DFT results

Within r2SCAN on HSE06 geometries, a substitutional Al impurity at the Zr site paired with a substitutional Cl impurity at the O site in m-ZrO₂ (charge -1, spin 1/2, on the O site with 3 Zr at a mean 2.09 Å, about C1 symmetry, nucleus: Zr with 7 O at 2.07 to 2.27 Å, 3.19 Å from the atom with the most spin) (remark: not checked against measurements) is found to have a quadrupole coupling eQVzz/h of ⁹¹Zr of -12.3 MHz.

An In atom (neighbours O at 2.04, 2.05, 2.15, 2.31 and 2.34 Å; nearest metal In at 3.32 Å; 2.58 Å from the defect) at interstitial H (charge +1; as a hydroxyl; nearest metals In at 2.6 Å, In at 2.7 Å, In at 2.8 Å, In at 2.9 Å and In at 3.0 Å) in a-InZnO (In:Zn = 2:1) was studied in LAK ΔSCF on r2SCAN geometries (remark: not checked against measurements; a learned potential made the glass; without the cell's charged background, about 0.2 eV higher per unit of positive charge), where its core-level In 3d binding-energy shift (relative to its element's mean in the defect-free film) equals 0.43 eV.

an isolated Au adatom on Al(110) was studied in r2SCAN+rVV10 (remark: this method missed its lab check on metal adatoms), where its adsorption energy from the free atom (negative if bound) equals -4.521 eV.

Within r2SCAN+rVV10//rev-vdW-DF2, the reaction Al(EtCp)(CH3)2* → Al(EtCp)(CH3)* + CH3* on Al/Ni-terminated NiAl(110) (remark: the same calculation in rev-vdW-DF2 missed its lab check; an adsorbate's ring lies on the surface, and has nearly left its metal) is found to have an activation barrier from the adsorbed reactant of 0.41 eV.

aqueous-phase Si–N bond breaking by HF in silicon nitride modeled by the SiF₃-NHSiH₃ cluster (2 further explicit waters, etchant at 1 mol/L, associative path) was studied in ωB97M-V/SMD//B3LYP-D4 (remark: this method missed its lab check; the change with temperature is unreliable; rough, as its top isn't a saddle; ωB97M-V's Si-N barriers are far below those from measured etch rates), where its Gibbs energy barrier at 80 °C (largest rise from the reactants or any minimum reached first) equals 45.0 kJ/mol and its log10 of the Eyring rate per bond in s⁻¹ (80 °C, 1 mol/L of etchant) equals 6.2.

Within DD-RSH-CAM, a substitutional Cd impurity at the In site in w-InN (remark: an unsure finite-size correction; not converged with the cell's size; this method missed its lab check) is found to have a transition level above valence band (+1/0) of 0.13 eV and a transition level below conduction band (+1/0) of 0.55 eV.

A surface Pt atom (bonded to 9 Pt, and to O of the adsorbate; 0.1 Å above the adsorbate-free surface's top heavy atom) beside intact adsorbed acetic acid on bare Pt(111) (coverage 0.94 per nm²) was studied in r2SCAN ΔSCF on r2SCAN+rVV10 geometries, where its core-level Pt 4f7/2 binding energy (from the Fermi level, calibrated to one measured line) equals 71.10 eV, its core-level Pt 4f7/2 binding-energy shift (relative to the substrate's own line) equals 0.04 eV, its initial-state part of the Pt 4f7/2 shift (relative to the substrate's own line) equals 0.05 eV and its final-state (screening) part of the Pt 4f7/2 shift (relative to the substrate's own line) equals -0.01 eV.

Within HSE06 on r2SCAN geometries, an In atom (bonded to 5 O at 2.06 to 2.15 Å) in a-InZnO (In:Zn = 5:1) (defect-free, quenched sample 3) (remark: such values missed their lab check, which had only other elements; a learned potential made the glass) is found to have a quadrupole coupling C_Q of ¹¹⁵In of 254 MHz.